{"formula": "SnIrHf", "sg": "P-62m, no. 189", "xc": "r²SCAN", "magnetization M [μB/atom]": 0.00}
{"formula": "CdCo2O4", "sg": "Fd-3m", "xc": "r²SCAN", "magnetization M [μB/atom]": 0.00}
{"formula": "YAuSb", "sg": "F-43m", "xc": "r2SCAN+rVV10", "magnetization M [μB/atom]": 0.00}
{"formula": "hexagonal KSF", "sg": "P63mc, no. 186", "xc": "r²SCAN", "magnetization M [μB/atom]": 0.00}